Simulation summary

r2SCAN+rVV10 run on 3-atom Rh cluster on hydroxylated α-Al2O3(0001), with 15.3 bridging OH per nm², lowest flat-lying form (remark: the flat form isn't level) finished: shortest Rh-Rh bond length in the cluster = 2.31 Å, d_min to surface O = 2.17 Å, net atomic charge summed over the cluster, Bader method = -0.03 e, ms of the cluster (Hirshfeld, net) = 4.9 μB, cluster–support adhesion energy, E_adh (gas-phase cluster fixed in the adsorbed geometry as reference, positive for binding) = 2.43 eV